Calculated properties

## rutile GeO2 (space group P42/mnm), As on Ge's site next to Si on Ge's site, charge +1
r2SCAN results
remark: such values missed their lab check
mean initial-state O 1s binding energy shift of 2 atoms at 2.8 Å from the defect centre, relative to the pristine crystal: 0.21 eV
initial-state O 1s BE shift vs. pristine bulk (one atom, 2.9 Å from defect center): 0.83 eV
initial-state O 1s BE shift vs. pristine bulk (one atom, 3.4 Å from defect center): 0.24 eV
initial-state O 1s BE shift vs. pristine bulk (one atom, 3.5 Å from defect center): 0.79 eV
initial-state ΔEB(Ge 2p), defective minus perfect crystal, for a single atom 3.9 Å from the defect centre (lower signed value of 2 site types there): 0.27 eV
Ge 2p BE(defective) − BE(pristine), initial state only, single atom, higher-valued of 2 kinds of site at 3.9 Å from the defect centre: 0.45 eV

## O_i point defect near the interface of a-HfO₂ on a-InGa₃Zn₂O₈, 4.1 Å into the amorphous HfO2 from interface 2, bonded to 2 Hf + 1 O at charge 0, bonded to 5 Hf at charge -2
HISS results
remark: one site in one model; not converged with the cell's size; its depth differs with its charge; the same calculation in HSE06 missed its lab check
Hubbard U of the defect level, U_eff, with q = -1 as the middle charge state: -0.70 eV

## GaAs (F-43m) with 6.25% of the Ga atoms replaced by Hg (1.4×10²¹ cm⁻³), periodic array of neutral dopants, at the undoped r2SCAN lattice, no spin-orbit coupling
TASK on r2SCAN geometries results
remark: not checked against measurements
scattering potential of the dopant for valence band holes (product of cell volume and r.m.s. matrix element, wave vector change 0.78 Å⁻¹, 0.29 eV from the band edge): 130 eV Å³

## α-cristobalite SiO₂(101) surface with 4.9 single silanol groups per nm², Al atom (in C2H6Al; bonded to H and C, and to 2 O of the surface) of the adsorbed product of the step O-AlEt2* → O-AlHEt* + CH2=CH2 (earlier: AlEt3 monomer binds at O-H and loses Et as C2H6), coverage 0.61 per nm²
HSE06 ΔSCF on r2SCAN+rVV10 geometries results
remark: not checked against measurements; the product may have lower forms
ΔEB(Al 2p3/2) vs. gas-phase Al(C2H5)3 (Al bonded to 3 C): 0.29 eV